First-principles data

r2SCAN+rVV10 gives a freestanding (110)-oriented HfO$_2$ thin film 8 cation layers thick, cut from the ferroelectric orthorhombic Pca2_1 phase (polar c axis, coverage of 1 H$_2$O per 36 Å² on each face) (remark: not checked against measurements) an average Bader charge per cation in cation layer 1 from each surface, both sides averaged of 2.63 e, an average Bader charge per cation in cation layer 2 from each surface, both sides averaged of 2.66 e, an average Bader charge per cation in cation layer 3 from each surface, both sides averaged of 2.66 e and an average Bader charge per cation in cation layer 4 from each surface, both sides averaged of 2.66 e.
r2SCAN+rVV10 predicts that a slab model of the tetragonal ZrO$_2$ (001) surface (P42/nmc, free-standing, 4 cation layers) (3.6 x 3.6 x 5.2 Å reference cell for hkl, uncovered surfaces) (remark: not checked against measurements) has an average Bader charge per cation in cation layer 1 from each surface, both sides averaged of 2.60 e and an average Bader charge per cation in cation layer 2 from each surface, both sides averaged of 2.67 e.